Calculated properties

formula  symmetry  measured  functional  formation energy from the elements [eV per atom]
Rb₂Sb₄S₇  P2₁/c  -  r2SCAN  -0.66
Lu₃Pd₂Ga₉  Immm  -  PBEsol  -0.64
PdTe2  P-3m1  formation enthalpy -75.75 kJ/mol (298.15 K, solution calorimetry)  r2SCAN+rVV10  -0.35
AgZn₃InS₅  C222₁  -  r2SCAN+rVV10  -0.79